Calculated properties

* w-AlN, complex of B at the Al position and O at the N position, charge 0, Cs symmetry: RPBE at r2SCAN's lattice mean separation of the defect's boron atom from 3 neighbouring nitrogen atoms 1.591 Å, mean separation of the defect's oxygen atom from 3 neighbouring aluminum atoms 1.833 Å